Computed values

a shorted capacitor of wurtzite GaN (0001) between Co(0001) electrodes, 8 cation planes thick, hcp Co strained to fit the film, abrupt single-domain model, planes counted from the interface that the polarization points away from | r2SCAN+rVV10 (remark: not checked against measurements; an electrode reconstructed) | out-of-plane polar cation-anion offset in cation plane 7 0.65 Å | out-of-plane polar cation-anion offset in cation plane 8 0.70 Å
a shorted capacitor of tetragonal (P4mm) BaTiO3 (001) between TiC(001) electrodes, 17 cation planes thick, ending in BaO, rock-salt TiC strained to fit the film, abrupt single-domain model, planes counted from the interface that the polarization points away from | r2SCAN+rVV10 (remark: not checked against measurements; the electrode is strained by up to 8.2%) | out-of-plane polar cation-anion offset in cation plane 7 0.13 Å | out-of-plane polar cation-anion offset in cation plane 8 0.15 Å | out-of-plane polar cation-anion offset in cation plane 9 0.13 Å | out-of-plane polar cation-anion offset in cation plane 10 0.15 Å | out-of-plane polar cation-anion offset in cation plane 11 0.13 Å | out-of-plane polar cation-anion offset in cation plane 12 0.15 Å
short-circuited metal-insulator-metal stack (metal: Ir(111), insulator: wurtzite GaN(0001)), 8 cation layers, mismatch taken up by straining the fcc Ir, abrupt interfaces, no domain walls, layers counted from the electrode the polarization points away from | r2SCAN+rVV10 (remark: not checked against measurements) | out-of-plane polar cation-anion offset in cation plane 7 0.64 Å | out-of-plane polar cation-anion offset in cation plane 8 0.70 Å
tetragonal PbTiO₃(001) thin film (space group P4mm) with rhodium (001) top and bottom electrodes shorted together, 17 cation planes thick, ending in PbO, fcc Rh strained to fit the film, abrupt single-domain model, planes counted from the interface that the polarization points away from | r2SCAN+rVV10 (remark: not checked against measurements) | out-of-plane polar cation-anion offset in cation plane 7 0.47 Å | out-of-plane polar cation-anion offset in cation plane 8 0.34 Å | out-of-plane polar cation-anion offset in cation plane 9 0.47 Å | out-of-plane polar cation-anion offset in cation plane 10 0.34 Å | out-of-plane polar cation-anion offset in cation plane 11 0.47 Å | out-of-plane polar cation-anion offset in cation plane 12 0.34 Å
wurtzite-type Al₀.₆₇Sc₀.₃₃N(0001) capacitor with Ti-terminated TiN(111) electrodes at zero bias, 8 cation planes thick, ordered alloy with zigzag chains of the rarer cation, rock-salt TiN strained to fit the film, single domain, with 1/3 N added for each outermost cation at its top interface, polarized toward the top interface, planes counted from the interface that the polarization points away from | r2SCAN+rVV10 (remark: not checked against measurements; the electrode is strained by up to 5.6%) | out-of-plane polar cation-anion offset in cation plane 7 0.52 Å | out-of-plane polar cation-anion offset in cation plane 8 0.57 Å
RuAl(001)/BaTiO₃(001)/RuAl(001) capacitor (P4mm film, Ru-terminated electrodes) under short-circuit boundary conditions, film: 17 cation layers, termination: TiO₂, electrodes: RuAl (CsCl prototype) strained to the film, model: abrupt single-domain, layer order: interface to interface in the direction of P | r2SCAN+rVV10 (remark: not checked against measurements; the electrode is strained by up to 5.9%) | out-of-plane polar cation-anion offset in cation plane 7 0.11 Å | out-of-plane polar cation-anion offset in cation plane 8 0.09 Å | out-of-plane polar cation-anion offset in cation plane 9 0.11 Å | out-of-plane polar cation-anion offset in cation plane 10 0.09 Å | out-of-plane polar cation-anion offset in cation plane 11 0.11 Å | out-of-plane polar cation-anion offset in cation plane 12 0.09 Å
tetragonal KNbO₃(001) thin film (space group P4mm) with rhodium (001) top and bottom electrodes shorted together, 17 cation planes thick, ending in KO, fcc Rh strained to fit the film, abrupt single-domain model, planes counted from the interface that the polarization points away from | r2SCAN+rVV10 (remark: not checked against measurements) | out-of-plane polar cation-anion offset in cation plane 7 0.08 Å | out-of-plane polar cation-anion offset in cation plane 8 0.13 Å | out-of-plane polar cation-anion offset in cation plane 9 0.08 Å | out-of-plane polar cation-anion offset in cation plane 10 0.13 Å | out-of-plane polar cation-anion offset in cation plane 11 0.08 Å | out-of-plane polar cation-anion offset in cation plane 12 0.13 Å
a shorted capacitor of tetragonal (P4mm) KNbO3 (001) between Pd(001) electrodes, 17 cation planes thick, ending in KO, fcc Pd strained to fit the film, abrupt single-domain model, planes counted from the interface that the polarization points away from | r2SCAN+rVV10 (remark: not checked against measurements) | out-of-plane polar cation-anion offset in cation plane 7 0.07 Å | out-of-plane polar cation-anion offset in cation plane 8 0.12 Å | out-of-plane polar cation-anion offset in cation plane 9 0.07 Å | out-of-plane polar cation-anion offset in cation plane 10 0.12 Å | out-of-plane polar cation-anion offset in cation plane 11 0.07 Å | out-of-plane polar cation-anion offset in cation plane 12 0.12 Å
WZ AlN(0001) between Mo-terminated MoN(0001) plates with no voltage across them, 8-cation-plane slab, MoN of NiAs type strained in plane to fit the ferroelectric, abrupt interfaces, no domain walls, counting from the interface where P points into the film | r2SCAN+rVV10 (remark: not checked against measurements) | out-of-plane polar cation-anion offset in cation plane 7 0.60 Å | out-of-plane polar cation-anion offset in cation plane 8 0.64 Å
a shorted capacitor of wurtzite Al0.67Sc0.33N (0001) between Rh(111) electrodes, 8 cation planes thick, ordered alloy with zigzag chains of the rarer cation, fcc Rh strained to fit the film, abrupt single-domain model, planes counted from the interface that the polarization points away from | r2SCAN+rVV10 (remark: not checked against measurements) | out-of-plane polar cation-anion offset in cation plane 7 0.50 Å | out-of-plane polar cation-anion offset in cation plane 8 0.55 Å
tetragonal P4mm KNbO₃(001) slab between two TiC(001) contacts held at the same potential, 16 cation planes thick, ending in NbO2 below and KO above, rock-salt TiC strained to fit the film, abrupt single-domain model, polarized away from the top interface, planes counted from the interface that the polarization points away from | r2SCAN+rVV10 (remark: not checked against measurements; the electrode is strained by up to 8.1%) | out-of-plane polar cation-anion offset in cation plane 7 0.04 Å | out-of-plane polar cation-anion offset in cation plane 8 0.07 Å | out-of-plane polar cation-anion offset in cation plane 9 0.04 Å | out-of-plane polar cation-anion offset in cation plane 10 0.07 Å | out-of-plane polar cation-anion offset in cation plane 11 0.03 Å | out-of-plane polar cation-anion offset in cation plane 12 0.05 Å
RhAl(110)/wz-GaN(0001)/RhAl(110) stack in short circuit, 8-cation-plane slab, RhAl of CsCl type strained in plane to fit the ferroelectric, abrupt interfaces, no domain walls, counting from the interface where P points into the film | r2SCAN+rVV10 (remark: not checked against measurements; the electrode is strained by up to 7.4%) | out-of-plane polar cation-anion offset in cation plane 7 0.65 Å | out-of-plane polar cation-anion offset in cation plane 8 0.69 Å
a shorted capacitor of tetragonal (P4mm) PbTiO3 (001) between RuO2-ended SrRuO3(001) electrodes, 17 cation planes thick, ending in PbO, at -3% biaxial strain, cubic perovskite SrRuO3 strained to fit the film, abrupt single-domain model, planes counted from the interface that the polarization points away from | r2SCAN+rVV10 (remark: not checked against measurements) | out-of-plane polar cation-anion offset in cation plane 7 0.59 Å | out-of-plane polar cation-anion offset in cation plane 8 0.44 Å | out-of-plane polar cation-anion offset in cation plane 9 0.59 Å | out-of-plane polar cation-anion offset in cation plane 10 0.44 Å | out-of-plane polar cation-anion offset in cation plane 11 0.60 Å | out-of-plane polar cation-anion offset in cation plane 12 0.45 Å
capacitor stack at 0 V (film: wurtzite GaN (0001), both electrodes: Ti (0001)), 8 cation planes thick, hcp Ti strained to fit the film, single domain, planes counted from the interface that the polarization points away from | r2SCAN+rVV10 (remark: not checked against measurements; an electrode reconstructed; an interface reacted) | out-of-plane polar cation-anion offset in cation plane 7 0.67 Å | out-of-plane polar cation-anion offset in cation plane 8 -1.34 Å
(0001)-oriented WZ AlN between two shorted SrRuO₃(001) electrodes terminated by RuO₂ planes, 8 cation planes thick, cubic perovskite SrRuO3 strained to fit the film, single domain, planes counted from the interface that the polarization points away from | r2SCAN+rVV10 (remark: not checked against measurements; an electrode reconstructed; an interface reacted) | out-of-plane polar cation-anion offset in cation plane 7 0.57 Å | out-of-plane polar cation-anion offset in cation plane 8 0.58 Å
a shorted capacitor of wurtzite Al0.67Sc0.33N (0001) between Pd(111) electrodes, 8 cation planes thick, ordered alloy with zigzag chains of the rarer cation, fcc Pd strained to fit the film, abrupt single-domain model, planes counted from the interface that the polarization points away from | r2SCAN+rVV10 (remark: not checked against measurements) | out-of-plane polar cation-anion offset in cation plane 7 0.49 Å | out-of-plane polar cation-anion offset in cation plane 8 0.54 Å